DFT results

1. Y2SiGe (No. 38): r2SCAN volume 22.2 Å^3/atom
2. Kr (P63/mmc): HSE06+D3 volume 55.6 Å^3/atom